Simulation summary

compound, space group, functional, reflectance at 450 nm [%], reflectance at 550 nm [%], reflectance at 633 nm [%], reflectance at 650 nm [%]
rhombohedral Ca2PdAl3, #166, DFT-r2SCAN, 59, 66, 65, 65
rhombohedral ordered Y2AgGa0.5Al0.5, #166, DFT-r2SCAN, 48, 46, 52, 53
tetragonal YPt6Sn, #123, DFT-r2SCAN, 63, 55, 57, 57
orthorhombic Ta3AlC, #63, DFT-r2SCAN, 48, 52, 52, 53